First-principles data

Bi1 F4 Li1 in I4_1/a, Bi–Li antisite pair, charge: 0 by DFT-r2SCAN -> energy to exchange two nearby atoms 1.86 eV
tetradymite-type Bi2TeSe2, Pb at the Bi position, growth conditions giving the lowest defect formation energy by r2SCAN+rVV10 with HSE06 band edges -> formation energy with Fermi level at valence band top (charge 0) 0.72 eV, formation energy with Fermi level at valence band top (charge -1) 0.72 eV
Ca2Sb2S5 in P21/c, Pr on Ca's site, site 4e at 0.33 0.23 0.17 by r2SCAN+rVV10 with HSE06 band edges (remark: further charges may be stable) -> emission width at 300 K (hole capture at charge 0) 0.54 eV
Zn3Mn3O8 in C2/m, (11-1) surface, ending in Mn2O4 over Zn, from the bulk band edges by DFT-r2SCAN -> electron affinity 5.4 eV
Ag6SiO4(SeO4) in I41/amd, Si vacancy, in equilibrium with the phases into which the crystal would decompose by r2SCAN with HSE06 band edges -> formation energy with Fermi level in mid gap 3.78 eV
O6 Sn5 in P2_1/c, neutral vacant O site, 4e (0.46, 0.19, 0.13), O-rich environment by r2SCAN+rVV10 -> defect formation energy 4.0 eV
monoclinic ZrO2 in P2_1/c, Ga at the Zr position complexed with N at the O position by PBE0 (remark: Ga_Zr–N_O(+6) may not be converged; the host may rearrange around Ga_Zr(+1)) -> binding energy (positive if they attract) (Ga_Zr(+1) + N_O(+5) → Ga_Zr–N_O(+6)) 2.20 eV
(10-10)-oriented Cd2 Ho1 surface in P6/mmm, outermost layer Cd, subsurface Ho by DFT-r2SCAN -> outer atoms move out from slab middle (Cd) 0.10 Å
K1 La1 Te2 in R-3m, antisite K on the La sublattice by r2SCAN+rVV10 with HSE06 band edges (remark: further charges may be stable) -> emission width at 300 K (electron capture at charge -1) 0.32 eV
beta-SbO2, S at the O position, 8f (0.19, 0.45, 0.68) by DFT-HSE06 (remark: further charges may be stable) -> transition level above valence band (0/-2) 3.35 eV, transition level below conduction band (0/-2) 0.16 eV
(001)-oriented As1 S3 Sc1 surface in Pnma, outermost layer S, subsurface As by r2SCAN+rVV10 -> surface energy 0.2 J/m2
HfTiO4 in Cmmm, (110) surface, ending in O over Ti, from the bulk band edges by DFT-r2SCAN -> ionization energy 7.8 eV
Er2 Mg1 Se4 in Fd-3m, vacant Er site by r2SCAN+rVV10 with HSE06 band edges (remark: further charges may be stable; 4f levels left out) -> transition level above valence band (+3/+2) 0.23 eV, transition level below conduction band (+3/+2) 1.95 eV, transition level above valence band (+2/+1) 0.46 eV, transition level below conduction band (+2/+1) 1.72 eV, transition level above valence band (+1/-2) 0.86 eV, transition level below conduction band (+1/-2) 1.32 eV
α-Al2O3, C at the Al position complexed with Zn at the Al position by DFT-HSE06 (remark: C_Al–Zn_Al(-3) has rearranged away from the named sites; the host may rearrange around C_Al–Zn_Al(-3)) -> net spin moment (charge -3) 1 μB
O4 Sr1 Y2 in Pnma, N at the O position, multiplicity 4, Wyckoff letter c, fractional position 0.29, 0.25, 0.82 by r2SCAN with HSE06 band edges (remark: further charges may be stable) -> transition level above valence band (+3/+2) 1.06 eV, transition level below conduction band (+3/+2) 4.24 eV, transition level above valence band (+2/0) 1.19 eV, transition level below conduction band (+2/0) 4.12 eV, transition level above valence band (0/-1) 2.15 eV, transition level below conduction band (0/-1) 3.15 eV
Ta0.25Nb0.75Al3 in I4/mmm, configurationally random alloy by DFT-r2SCAN -> mixing energy -0.6 meV/atom, interaction parameter -0.014 eV per shared site, density 5.17 g/cm³, volume above Vegard's law 0.0 %